DFT results

Within r²SCAN, SbSe2 (space group #12) (carriers: holes, level: amset, length: 16, thickness: 5, oxide: 1, gates: 2, supply: 0.7, off: -8) is found to have a subthreshold swing of the p-type transistor of 297 mV per decade, a drain-induced barrier lowering of the p-type transistor of 1632 mV/V, a mobility of holes along the channel of 166 cm²/(V s) and a rate at which polar phonons scatter the channel's holes of 65.6 per ps.